gas-phase dissociative ionization e⁻ + InMe(NHMe) → In(NHMe)⁺ + CH3 + 2 e⁻ | B2GP-PLYP-D3(BJ)//ωB97X-D3(BJ) (remark: not checked against measurements) | thermochemical onset at 0 K 7.97 eV
As dangling bond (backed by one Al, one Ga and one In) near the interface of Al₂O₃ on As-terminated In₀.₅Ga₀.₅As(001), 1.1 Å into the In0.5Ga0.5As from interface 1, the upper As-terminated (001) face of In0.5Ga0.5As against Al2O3, total charge 0, reaction: among the atoms of As• + HF, a step that breaks F-H and forms As-H | HISS (remark: one path at one site in one model; a more direct path may be much lower; not checked against measurements) | activation energy of the forward reaction 0.08 eV | energy of the transition state relative to the final state 0.89 eV
gas-phase dissociation ZnEt2(OMe2)⁻ (in loosely held pieces) → ZnEt(OMe2)⁻ (as loosely held pieces) + C2H5 | ωB97M-V//ωB97X-D3(BJ) (remark: not checked against measurements; more diffuse functions might bind the anion more; the ion is at best metastable; a dipole-bound anion wouldn't show in this basis) | fragmentation energy at 0 K 1.56 eV
amorphous In-Ga-Zn-O (In:Ga:Zn = 3:1:1), O atom (bonded to 2 In, 1 Ga and 1 Zn; to 1 In, 1 Ga and 1 Zn without the defect; 3.17 Å from the defect) at interstitial H (charge -1; as a hydroxyl; nearest metals In at 2.7 Å, In at 2.8 Å, In at 2.9 Å, Ga at 2.9 Å and Zn at 3.1 Å) | DFT (r2SCAN) (remark: such values missed their lab check; a learned potential made the glass; it may ionize in a larger cell; metals trap two of the electrons, and in HSE06 such forms are almost never as stable as charge +1; includes a lasting rearrangement of the glass; the sign means little, as η is near 1) | ¹⁷O C_Q 3.75 MHz | EFG asymmetry parameter η 0.99
gas-phase formation of Al(C₂H₅)₂(SiH₃) and C₂H₆ from Al(C₂H₅)₃ and SiH₄ by silylation | ωB97X-D3(BJ) | Al–Si internuclear separation for the new bond in the first-listed product 2.45 Å | Mayer's bond order for the new aluminum-silicon bond in the first-listed product 0.93 | Hirshfeld atomic charge of aluminum in product 1 0.49 e | length of the new hydrogen–carbon bond in the second reaction product 1.10 Å | H–C Mayer bond order in the second product (new bond) 0.98
low-density a-InGaZnO₄ (ρ = 5.24 g/cm³), O atom (bonded to 3 In and 1 Zn; 2.71 Å from the defect) at an O vacancy (charge 0; the missing O was bonded to 2 In and 2 Zn; nearest metals In at 1.8 Å, In at 2.2 Å, Zn at 2.5 Å and Zn at 2.6 Å) | DFT (r2SCAN) (remark: not checked against measurements; a learned potential made the glass; with the core hole its sign may differ) | initial-state oxygen 1s core-electron binding energy minus its mean value in the film without defects 0.57 eV | initial-state O 1s core-level binding energy shift relative to the same atom in the defect-free structure 0.04 eV
gas-phase ligand exchange Ni(CH2CHCH2)Cp + AlCl3 → NiCpCl + Al(CH2CHCH2)Cl2 | PBE0-D3(BJ)//ωB97X-D3(BJ) (remark: not checked against measurements) | enthalpy of reaction at 298 K 54.9 kJ/mol
reaction Ti(N(CH3)2)4(g) + 2 SiH2I2(g) → TiSi2(s) + 4 CH3NCH2(g) + 2 H2(g) + 4 HI(g) | r2SCAN+rVV10//rev-vdW-DF2 (remark: this method missed its lab check, putting depositions too far uphill) | reaction energy (electronic) 8.06 eV | thermodynamic driving force as ΔG of reaction at 200 °C, each gas at 1 bar 2.77 eV | thermodynamic driving force as ΔG of reaction at 300 °C, each gas at 1 bar 1.85 eV | thermodynamic driving force as ΔG of reaction at 400 °C, each gas at 1 bar 0.91 eV
amorphous Si₂N₂O surface model with NH₂, OH and NH groups at respective areal densities of 1.7, 3.4 and 3.4 nm⁻², reaction O-[C3H9Si]* + HfCl4 → O-HfCl3* + [C3H9Si]Cl at a full inhibitor layer of (dimethylamino)trimethylsilane (bound by SiMe3(NMe2) + H* → SiC3H9* + C2H7N; 2.5 per nm²), 1.18 nm² of surface per supercell | r2SCAN+rVV10 (remark: one patch of a glass that a learned potential made; the slab has a lower form) | transition-state Si–Cl distance (reacting atoms) 2.32 Å | transition-state Hf–O distance (reacting atoms) 2.22 Å | transition-state Si–O distance (reacting atoms) 2.30 Å | transition-state Hf–Cl distance (reacting atoms) 2.59 Å
the gas-phase dissociation GaH2(NEtMe)⁺ → GaH(NEtMe)⁺ + H | ωB97M-V//ωB97X-D3(BJ) (remark: not checked against measurements) | fragmentation energy at 0 K 1.96 eV
tetragonal (P42/nmc) Hf0.5Zr0.5O2 with In on 12.5% of the cation sites and compensating vacancies on 3.12% of the O sites, stress-free, one quasi-random Hf14Zr14In4O62 cell | hybrid DFT (HSE06) (remark: not checked against measurements; the tetragonal cell is distorted, and is tetragonal only on average; the cell is held, and may deform if free) | orientationally averaged ε∞ 4.48
near-interfacial V_O in model 2 of an amorphous SiO₂/InGaZnO₄ bilayer, both layers amorphous, 1.8 Å from interface 2 in a-SiO₂, coordinated by 1 In and 1 Si | TASK (remark: one site in one model; a metastable level in HSE06; not converged with the cell's size; the same calculation in HSE06 missed its lab check) | defect level (+2/+1) above EV of a-InGaZnO₄ 2.43 eV